Simulation summary

compound, system, functional, remark, log₁₀ of the desorption rate coefficient in s⁻¹ at 200 °C, log₁₀ of the desorption rate coefficient in s⁻¹ at 300 °C, log₁₀ of the desorption rate coefficient in s⁻¹ at 400 °C
Cu(hfac)(cod) adsorbed on Al-terminated θ-CuAl2(001), "cod: 1,5-cyclooctadiene, hfac: hexafluoroacetylacetonate", detailed balance with unit sticking on r2SCAN+rVV10//rev-vdW-DF2, "the same calculation in rev-vdW-DF2 missed its lab check on binding energies; a bond is so stretched that an adsorbate may be little more than its pieces; some starts fell apart, so it may be short-lived", -15.3, -9.3, -5.1
Al(CH₃)I₂ on Al-terminated Al₃Ti(110), -, detailed balance with unit sticking on optB88-vdW//rev-vdW-DF2, "the same calculation in rev-vdW-DF2 missed its lab check on binding energies; some starts fell apart, so it may be short-lived", -3.0, 0.5, 2.9
SiF₃I on Si-terminated TaSi₂(101̄2), -, detailed balance with unit sticking on optB88-vdW//rev-vdW-DF2, the same calculation in rev-vdW-DF2 missed its lab check on binding energies, 12.2, 12.8, 13.2
CH₄(ads) on Ru(101̄5), -, detailed balance with unit sticking on r2SCAN+rVV10//rev-vdW-DF2, the same calculation in rev-vdW-DF2 missed its lab check on binding energies, 9.4, 10.1, 10.5
atomic I adsorbed on Si-terminated NiSi2(111), -, detailed balance with unit sticking on optB88-vdW//rev-vdW-DF2, the same calculation in rev-vdW-DF2 missed its lab check on binding energies, -12.6, -8.0, -4.7
AlBr(ads) on Mo(111), -, detailed balance with unit sticking on r2SCAN+rVV10//rev-vdW-DF2, "the same calculation in rev-vdW-DF2 missed its lab check on binding energies; some starts fell apart, so it may be short-lived", -28.5, -20.7, -15.3
Co(CO)₄ on Si-terminated CoSi₂(111), -, detailed balance with unit sticking on r2SCAN+rVV10//rev-vdW-DF2, the same calculation in rev-vdW-DF2 missed its lab check on binding energies, -2.1, 1.6, 4.2
MeCpH adsorbed on Rh(111), MeCpH: 1-methylcyclopentadiene, detailed balance with unit sticking on r2SCAN+rVV10//rev-vdW-DF2, the same calculation in rev-vdW-DF2 missed its lab check on binding energies; the slab's lower magnetic state isn't used, -10.7, -5.6, -2.0